Calculated properties

| formula | case | theory | remark | TS energy shift, covered minus clean surface, gas-referenced [eV] |
|---|---|---|---|---|
| reaction Mo((CH3)3CN)2Cl2* + B* → Mo((CH3)3CN)2Cl* + BCl* on Mo(110) precovered with 24.0 B per nm² | 1.75 nm² surface supercell | r2SCAN+rVV10//rev-vdW-DF2 | the same calculation in rev-vdW-DF2 missed its lab check on clean surfaces' barriers; the barrier may be far too high, as the path may not begin at the reactant's lowest pose; the search may have missed a lower arrangement of the layer; the clean surface was searched harder than the layer; the clean surface's cell may differ in width | 3.62 |